DFT results

| compound | symmetry | system | method | remark | result |
|---|---|---|---|---|---|
| Sc₂(CN₂)₃ | #167 | interstitial nitrogen, μi fixed by the host's decomposition phases | r2SCAN with HSE06 band edges | - | formation energy with the Fermi level at midgap 3.32 eV |
| In₂AsP (101) surface | #122 | top layer a half-occupied layer of As, then In, from the bulk band edges | r2SCAN+rVV10 | - | electron affinity (EA) 4.23 eV |
| Ba₄P₂O (001) surface | #64 | top layer a half-occupied layer of Ba, then Ba, from the bulk band edges | r2SCAN+rVV10 | - | electron affinity (EA) 0.82 eV |
| Mg₃TeO₆ | #148 | interstitial tellurium | r2SCAN with HSE06 band edges | further charges may be stable | number of unpaired electrons (q = +4) 0.00; number of unpaired electrons (q = +3) 1; number of unpaired electrons (q = +2) 0.00 |
| Ba₃MgNb₂O₉ | #164 | substitutional terbium impurity at the barium site, Wyckoff position 1a (0, 0, 0) | r2SCAN with HSE06 band edges | further charges may be stable | number of unpaired electrons outside 4f shells in charge state +1 0.00; number of unpaired electrons outside 4f shells in charge state 0 1 |
| CsCdBr3 | P63/mmc | Li on Cd's site | DD-RSH-CAM | further charges may be stable | charge-state transition level (0/−) referenced to the VBM 1.32 eV; charge-state transition level (0/−) under the CBM 4.41 eV |
| Mg₃HgS₄ (100) surface | #215 | top layer Mg (out of MgHg), then 2 S, from the bulk band edges | hybrid DFT (HSE06) | - | E_vac − E_VBM 6.02 eV |
| Mg₂CoRh₅B₂ (100) surface | #127 | top layer Rh, then Mg | DFT (r2SCAN) | - | workfunction 4.07 eV |